First-principles data

## AlGaN2(0001) covered by Nb3In
DFT-r2SCAN results
interfacial energy γ: 0.19 J m-2

## amorphous Sc0.8Nd0.2O1.29N0.14 on 4H-SiC
dielectric-dependent PBE0 results
remark: a learned potential made the glass; 4f levels left out
calculated band gap of the dielectric: 4.786 eV